According to HSE06 ΔSCF on r2SCAN geometries, Ti-site Cr in tetragonal SrTiO3 (space group I4/mcm) (charge +2, atom: O with 1 Cr at 1.71 Å, 1 Ti at 2.21 Å and 4 Sr at 2.78 to 2.84 Å, 1.7 Å from the defect) (remark: such values missed their lab check; metastable, as the same atoms form a lower defect) has a core-level O 1s binding-energy shift (relative to the same site in the perfect crystal) of 1.15 eV and a core-level O 1s binding-energy shift (relative to the mean over O's sites in the perfect crystal) of 1.16 eV.
At the PBEsol ΔSCF on r2SCAN geometries level, Si-site Hf adjacent to the K interstitial in α-quartz SiO2 (space group P3_221) (charge +1, atom: O with 1 Si at 1.62 Å, 1 Hf at 1.97 Å and 1 K at 2.58 Å, 2.0 Å from the defect) (remark: such values missed their lab check) shows a core-level O 1s binding-energy shift (relative to the perfect crystal) of 0.10 eV.
According to HSE06 ΔSCF on r2SCAN+rVV10 geometries, an O atom (bonded to Ru; one of 2 alike) of intact adsorbed RuO4 on Si(110), with one H on each top Si atom (coverage 0.80 per nm²) (remark: not checked against measurements; at best metastable, as a reacted form is lower; a bond of the surface opens; less sure, as electrons probably drifted into a level that the hole pulls down) has a core-level O 1s binding-energy shift (relative to O bonded to Ru in gaseous RuO4) of -4.07 eV.
According to HSE06 ΔSCF, an O atom (bonded to 3 Si at 1.79 to 1.85 Å; 4.3 Å from the defect's centre; 4.5 Å into the amorphous SiO2 from the interface) at an O vacancy (charge +2; 5.5 Å into the amorphous SiO2 from the interface) in a stack of SiO2/GaN(1-100) (remark: atoms' shifts narrowly missed their lab check; one small model of the interface) has a core-level O 1s binding-energy shift (relative to the mean line inside the amorphous SiO2 without the defect) of 3.20 eV.
At the r2SCAN ΔSCF on HSE06 geometries level, an O atom (bonded to 1 H at 0.98 Å, 1 In at 2.06 Å and 1 Ga at 2.12 Å; bonded to the added H; 1.6 Å into the amorphous InGaZnO4 from the interface) at a Ga vacancy with added H (charge +2; spin moment 2 μB; 2.2 Å into the amorphous InGaZnO4 from the interface) in a stack of amorphous SiO2 on amorphous InGaZnO4 (model 2) (remark: atoms' shifts narrowly missed their lab check; one small model of the interface; the mean of any spin-split line; includes a wider rearrangement of the stack; atoms move off their sites) shows a core-level O 1s binding-energy shift (relative to the same atom without the defect) of 1.72 eV.
According to HSE06 ΔSCF on r2SCAN geometries, O-site S adjacent to Hf-site Ti in baddeleyite-type HfO2 (charge +2, on the O site with 3 Hf at 2.04 to 2.14 Å, atom: O with 1 S at 1.68 Å, 1 Ti at 2.19 Å and 2 Hf at 2.22 to 2.26 Å, 1.7 Å from the defect) (remark: such values missed their lab check) has a core-level O 1s binding-energy shift (relative to the same site in the perfect crystal) of 2.49 eV and a core-level O 1s binding-energy shift (relative to the mean over O's sites in the perfect crystal) of 2.23 eV.
According to LAK ΔSCF on r2SCAN geometries, an O atom (of a hydroxyl; neighbours Ga at 2.07 Å (which has 5 O), In at 2.12 Å (4 O); H at 0.979 Å; 0.98 Å from the defect) at interstitial H (charge +1; as a hydroxyl; nearest metals Ga at 2.5 Å, In at 2.6 Å, In at 2.7 Å, Ga at 2.9 Å and Zn at 3.0 Å) in amorphous oxide with a metal composition of In:Ga:Zn = 1:1:2 (remark: a learned potential made the glass; without the cell's charged background, about 0.2 eV higher per unit of positive charge) has a core-level O 1s binding-energy shift (relative to its element's mean in the defect-free film) of 1.65 eV.
According to LAK ΔSCF on r2SCAN geometries, an O atom (neighbours Zn at 1.95 Å (which has 4 O), In at 2.11 Å (5 O), In at 2.15 Å (6 O), In at 2.20 Å (6 O); 2.27 Å from the defect) at an O vacancy with one H 3.9 Å away (charge +1; as H on metal; the missing O was bonded to 1 In and 3 Zn; the metals nearest to the vacant site are Zn at 2.0 Å, Zn at 2.1 Å, Zn at 2.4 Å, In at 2.5 Å and In at 3.0 Å) in amorphous In-Ga-Zn oxide (In:Ga:Zn = 3:1:1) (remark: not checked against measurements; a learned potential made the glass; without the cell's charged background, about 0.2 eV higher per unit of positive charge) has a core-level O 1s binding-energy shift (relative to its element's mean in the defect-free film) of 0.38 eV.
At the PBEsol ΔSCF on HSE06 geometries level, an O atom (bonded to 2 Si at 1.60 to 1.66 Å with an angle of 134°; 3.4 Å from the defect's centre; 1.5 Å into the amorphous SiO2 from the interface) at a Ge dangling bond (backed by two Ge and one Si) (charge -1; 0.3 Å into the Si0.25Ge0.75 from the interface) in a stack of unstrained Si0.25Ge0.75(001) with an overlayer of SiO2 (remark: atoms' shifts narrowly missed their lab check; one small model of the interface; the alloy is an ordered stand-in) shows a core-level O 1s binding-energy shift (relative to the same atom without the defect) of -0.65 eV, an initial-state part of the O 1s shift (relative to the same atom without the defect) of -0.58 eV and a final-state (screening) part of the O 1s shift (relative to the same atom without the defect) of -0.07 eV.
At the LAK ΔSCF on r2SCAN geometries level, an O atom (neighbours Ga at 1.93 Å (which has 5 O), In at 2.12 Å (6 O), In at 2.23 Å (6 O), In at 2.26 Å (6 O)) in amorphous indium gallium oxide with an atomic In:Ga ratio of 2:1 (melt-quench model no. 3, without defects) (remark: not checked against measurements; a learned potential made the glass) shows a core-level O 1s binding-energy shift (relative to its element's mean in the defect-free film) of 0.10 eV.
At the r2SCAN ΔSCF on HSE06 geometries level, an O atom (bonded to 2 Zn at 1.92 to 1.97 Å and 2 In at 2.13 to 2.35 Å; 5.0 Å from the defect's centre; 2.9 Å into the amorphous InGaZn4O7 from the interface) at an O vacancy (charge 0; 0.6 Å into the amorphous InGaZn4O7 from the interface) in a stack of bilayer of a-HfO2 on top of a-InGaZn4O7 (remark: atoms' shifts narrowly missed their lab check; one small model of the interface) shows a core-level O 1s binding-energy shift (relative to the same atom without the defect) of 0.02 eV.
According to LAK ΔSCF on r2SCAN geometries, the O atom (of those within 4 Å) whose 1s level changes most at an O vacancy (charge +2) in low-density non-crystalline InGaZnO4 (mass density 4.75 g/cm³) (remark: not checked against measurements; a learned potential made the glass; without the cell's charged background, about 0.2 eV higher per unit of positive charge; some sites aren't minima in HSE06; some sites include a lasting rearrangement of the glass) has a core-level O 1s binding-energy shift (relative to its element's mean in the defect-free film, mean over the 6 sites where it's bonded to 1 In and 2 Ga) of 0.74 eV.
At the PBEsol ΔSCF on r2SCAN+rVV10 geometries level, an O atom (bonded to H and C, and to La of the surface; donating an H bond to O) of intact adsorbed MeOH on hydroxylated hexagonal La2O3(0001) surface at a coverage of 10.0 OH nm⁻² (surface coverage 0.83 nm⁻²) (remark: not checked against measurements; one of several forms of this termination; the surface is metastable, as it has a lower form; a bond of the surface opens; a little less sure, as it converged slowly) shows a core-level O 1s binding-energy shift (relative to O bonded to H and C in gaseous MeOH) of -2.79 eV.
At the HSE06 ΔSCF on r2SCAN geometries level, an O atom (neighbours Ga at 1.85 Å (which has 4 O), Ga at 1.94 Å (4 O), Ga at 2.05 Å (5 O); H at 2.25 Å; 2.25 Å from the defect) at interstitial H (charge -1; as H on metal; nearest metals Zn at 1.6 Å, Ga at 1.8 Å, Ga at 2.7 Å, Ga at 2.8 Å and Ga at 2.8 Å) in amorphous gallium zinc oxide with an atomic Ga:Zn ratio of 5:1 (remark: not checked against measurements; a learned potential made the glass; usually not the lowest form at this charge; without the cell's charged background, about 0.2 eV higher per unit of positive charge) shows a core-level O 1s binding-energy shift (relative to its element's mean in the defect-free film) of -0.49 eV.
At the HSE06 ΔSCF on r2SCAN geometries level, an O atom (of a hydroxyl; neighbours Ga at 1.88 Å (which has 4 O), Zn at 2.03 Å (4 O); H at 0.985 Å; 0.99 Å from the defect) at interstitial H (charge -1; as a hydroxyl; nearest metals Zn at 2.2 Å, Zn at 2.4 Å, Ga at 2.4 Å, Zn at 2.7 Å and Zn at 2.8 Å) in amorphous oxide with a metal composition of In:Ga:Zn = 1:3:6 (remark: a learned potential made the glass; metals trap two of the electrons, and in HSE06 such forms are almost never as stable as charge +1; includes a lasting rearrangement of the glass; without the cell's charged background, about 0.2 eV higher per unit of positive charge) shows a core-level O 1s binding-energy shift (relative to its element's mean in the defect-free film) of 1.74 eV.
At the HSE06 ΔSCF level, an O atom (bonded to 3 Al at 1.78 to 1.83 Å; 4.1 Å from the defect's centre; 2.2 Å into the amorphous Al2O3 from the interface) at Sn on Ga's site with added H (charge 0; 1.1 Å into the amorphous InGa3Zn2O8 from the interface) in a stack of bilayer of a-Al2O3 on top of a-InGa3Zn2O8 (remark: atoms' shifts narrowly missed their lab check; one small model of the interface) shows a core-level O 1s binding-energy shift (relative to the mean line inside the amorphous Al2O3 without the defect) of 0.21 eV.
According to HSE06 ΔSCF on r2SCAN geometries, Hf on Ge's site next to a vacancy of Ge in alpha-quartz GeO2 (space group P3121) (charge 0, atom: O with 1 Ge at 1.72 Å and 1 Hf at 2.01 Å, 2.0 Å from the defect) (remark: such values missed their lab check) has a core-level O 1s binding-energy shift (relative to the perfect crystal) of -1.22 eV.
At the HSE06 ΔSCF on r2SCAN geometries level, an O atom (neighbours Zn at 1.84 Å (which has 3 O), Ga at 1.94 Å (5 O), In at 2.19 Å (6 O); 2.63 Å from the defect) at interstitial H (charge -1; as H on metal; nearest metals Zn at 1.8 Å, In at 2.0 Å, Zn at 2.0 Å, Ga at 3.1 Å and Zn at 3.6 Å) in amorphous In-Ga-Zn oxide (In:Ga:Zn = 1:3:2) (remark: not checked against measurements; a learned potential made the glass; usually not the lowest form at this charge; includes a lasting rearrangement of the glass; without the cell's charged background, about 0.2 eV higher per unit of positive charge) shows a core-level O 1s binding-energy shift (relative to its element's mean in the defect-free film) of -1.03 eV.
At the HSE06 ΔSCF level, an O atom (bonded to 1 H at 0.96 Å and 3 Ga at 2.02 to 2.10 Å; bonded to the added H; 1.4 Å into the β-Ga2O3 from the interface) at an O vacancy with added 2 H (charge +2; 0.6 Å into the amorphous Al2O3 from the interface) in a stack of amorphous Al2O3 on β-Ga2O3(-201) (remark: atoms' shifts narrowly missed their lab check; one small model of the interface; the glass has partly ordered; atoms move off their sites) shows a core-level O 1s binding-energy shift (relative to the mean line inside the β-Ga2O3 without the defect) of 1.99 eV.
According to PBEsol ΔSCF on HSE06 geometries, an O atom (bonded to 1 H at 0.96 Å, 1 Si at 1.67 Å and 1 Zr at 2.28 Å; bonded to the added H; 1.6 Å into the amorphous SiO2 from the interface) at interstitial H (charge +1; 2.0 Å into the amorphous SiO2 from the interface) in a stack of bilayer of a-ZrO2 on top of a-SiO2 (remark: atoms' shifts narrowly missed their lab check; one small model of the interface; not converged with the cell's size) has a core-level O 1s binding-energy shift (relative to the same atom without the defect) of 3.27 eV and an initial-state part of the O 1s shift (relative to the same atom without the defect) of 2.34 eV.
At the HSE06 ΔSCF on r2SCAN geometries level, the O atom (of those within 4 Å) whose 1s level changes most at an O vacancy holding one H (charge -1; with two electrons trapped on metals) in amorphous oxide with a metal composition of In:Ga:Zn = 5:1:6 (remark: not checked against measurements; a learned potential made the glass; without the cell's charged background, about 0.2 eV higher per unit of positive charge; most sites may ionize in a larger cell; some sites aren't minima in HSE06; some sites include a lasting rearrangement of the glass; most sites are probably less stable than at charge +1) shows a core-level O 1s binding-energy shift (relative to its element's mean in the defect-free film, mean over 28 sites) of -0.33 eV, a core-level O 1s binding-energy shift (relative to its element's mean in the defect-free film, lowest of 28 sites) of -1.51 eV and a core-level O 1s binding-energy shift (relative to its element's mean in the defect-free film, highest of 28 sites) of 0.77 eV.
According to HSE06 ΔSCF on r2SCAN geometries, Na on Mg's site next to a vacancy of O in MgO (space group Fm-3m) (charge -1, atom: O with 5 Mg at 2.01 to 2.09 Å and 1 Na at 2.24 Å, 2.2 Å from the defect) (remark: such values missed their lab check) has a core-level O 1s binding-energy shift (relative to the perfect crystal) of -0.80 eV.
At the LAK ΔSCF on r2SCAN geometries level, an O atom (of a hydroxyl; neighbours Zn at 1.92 Å (which has 4 O), Zn at 2.11 Å (4 O), Zn at 2.21 Å (4 O); H at 0.976 Å; 0.98 Å from the defect) at interstitial H (charge +1; as a hydroxyl; nearest metals Zn at 2.4 Å, Zn at 2.4 Å, Zn at 2.4 Å, Zn at 2.7 Å and Ga at 2.7 Å) in amorphous gallium zinc oxide with an atomic Ga:Zn ratio of 1:1 (remark: a learned potential made the glass; without the cell's charged background, about 0.2 eV higher per unit of positive charge) shows a core-level O 1s binding-energy shift (relative to its element's mean in the defect-free film) of 1.75 eV.
According to HSE06 ΔSCF on r2SCAN geometries, an O atom (neighbours Ga at 1.88 Å (which has 3 O), Zn at 1.93 Å (4 O), In at 2.14 Å (6 O); 2.49 Å from the defect) at an O vacancy holding one H (charge -1; as H on metal; the missing O was bonded to 2 In and 2 Ga; nearest metals Ga at 1.6 Å, In at 2.1 Å, Ga at 2.2 Å, In at 2.8 Å and Zn at 3.4 Å) in amorphous oxide with a metal composition of In:Ga:Zn = 3:2:1 (remark: not checked against measurements; a learned potential made the glass; it may ionize in a larger cell; metals trap two of the electrons, and in HSE06 such forms are almost never as stable as charge +1; without the cell's charged background, about 0.2 eV higher per unit of positive charge) has a core-level O 1s binding-energy shift (relative to its element's mean in the defect-free film) of -0.60 eV.
At the PBEsol ΔSCF on HSE06 geometries level, an O atom (bonded to 3 Al at 1.79 to 1.98 Å; 2.0 Å from the defect's centre; 2.5 Å into the amorphous Al2O3 from the interface) at an O vacancy (charge +2; 3.8 Å into the amorphous Al2O3 from the interface) in a stack of Al2O3 on (001) silicon (remark: atoms' shifts narrowly missed their lab check; one small model of the interface; includes a wider rearrangement of the stack; an unsure alignment; a final state kept from drawing electrons into an empty level) shows a core-level O 1s binding-energy shift (relative to the mean line inside the amorphous Al2O3 without the defect) of 0.44 eV, an initial-state part of the O 1s shift (relative to the mean line inside the amorphous Al2O3 without the defect) of 0.82 eV and a final-state (screening) part of the O 1s shift (relative to the mean line inside the amorphous Al2O3 without the defect) of -0.38 eV.
According to HSE06 ΔSCF on r2SCAN geometries, an O atom (neighbours Ga at 1.83 Å (which has 4 O), Zn at 1.91 Å (4 O), Zn at 1.97 Å (4 O); 3.27 Å from the defect) at an O vacancy holding one H (charge +1; as H on metal; the missing O was bonded to 1 In, 1 Ga and 1 Zn; nearest metals Ga at 1.7 Å, In at 2.3 Å, Zn at 2.4 Å, In at 3.3 Å and Zn at 3.3 Å) in amorphous oxide with a metal composition of In:Ga:Zn = 2:1:2 (remark: not checked against measurements; a learned potential made the glass; without the cell's charged background, about 0.2 eV higher per unit of positive charge) has a core-level O 1s binding-energy shift (relative to its element's mean in the defect-free film) of -0.11 eV.
At the PBEsol ΔSCF on HSE06 geometries level, an O atom (bonded to 1 Si at 1.59 Å and 1 Sb at 1.94 Å with an angle of 142°; bonded to the added Sb; 4.8 Å into the amorphous SiO2 from the interface at the Si face (0001) of 4H-SiC) at a Si dangling bond (backed by three O) with Sb in place of the Si (charge 0; 4.8 Å into the amorphous SiO2 from the interface at the Si face (0001) of 4H-SiC) in a stack of SiO2/4H-SiC stack with (0001) and (000-1) interfaces (remark: atoms' shifts narrowly missed their lab check; one small model of the interface) shows a core-level O 1s binding-energy shift (relative to the same atom without the defect) of -0.92 eV, an initial-state part of the O 1s shift (relative to the same atom without the defect) of -0.30 eV and a final-state (screening) part of the O 1s shift (relative to the same atom without the defect) of -0.62 eV.
According to r2SCAN ΔSCF, an O atom (of a hydroxyl; neighbours Ga at 1.85 Å (which has 5 O), Zn at 1.94 Å (4 O); H at 0.989 Å; 0.99 Å from the defect) at an O vacancy holding two H (charge +2; as one H on metal and a hydroxyl; the missing O was bonded to 3 Ga and 1 Zn; nearest metals Ga at 1.8 Å, Ga at 2.0 Å, Ga at 2.4 Å, Zn at 2.7 Å and Ga at 3.5 Å) in amorphous oxide with a metal composition of In:Ga:Zn = 1:4:1 (remark: a learned potential made the glass; without the cell's charged background, about 0.2 eV higher per unit of positive charge) has a core-level O 1s binding-energy shift (relative to its element's mean in the defect-free film) of 0.89 eV.
At the HSE06 ΔSCF on r2SCAN+rVV10 geometries level, an O atom (bonded to H and C, and to Zn of the surface; donating an H bond to O) of intact adsorbed MeOH on clean (10-10) surface of wurtzite ZnO (surface coverage 0.75 nm⁻²) (remark: not checked against measurements) shows a core-level O 1s binding-energy shift (relative to O bonded to H and C in gaseous MeOH) of -1.02 eV.
At the PBEsol ΔSCF on r2SCAN+rVV10 geometries level, an O atom (bonded to C and Ti, and to Ru of the surface; one of 3 alike) of intact adsorbed Ti(OiPr)4 on bare Ru(0001) (coverage 0.63 per nm²) (remark: not checked against measurements) shows a core-level O 1s binding-energy shift (relative to O bonded to C and Ti in gaseous Ti(OiPr)4, after adding the adsorbate-free surface's work function) of 0.47 eV.
According to RPBE ΔSCF on r2SCAN+rVV10 geometries, an O atom (bonded to H and C, and to Co of the surface) of intact adsorbed BuOH on bare Co(0001) (coverage 1.19 per nm²) (remark: not checked against measurements) has a core-level O 1s binding-energy shift (relative to O bonded to H and C in gaseous BuOH, after adding the adsorbate-free surface's work function) of -0.78 eV.
At the LAK ΔSCF on r2SCAN geometries level, an O atom (bonded to 1 C at 1.30 Å, 1 Ti at 2.08 Å and 1 Zr at 2.18 Å; bonded to the added C; 1.7 Å into the monoclinic ZrO2(010) from the electrode's outer plane) at interstitial C (1.3 Å outside the electrode's outer plane) in a stack of stack of ZrO2 (monoclinic, (010) orientation) between TiN(001) electrodes with its oxygen content raised by 5.5 atoms/nm² (remark: atoms' shifts narrowly missed their lab check; one small model of the interface; the shift's zero is unsure by a few tenths of an eV) shows a core-level O 1s binding-energy shift (relative to the mean line 3 to 5.5 Å from the metal in the monoclinic ZrO2(010) without the defect) of 2.20 eV.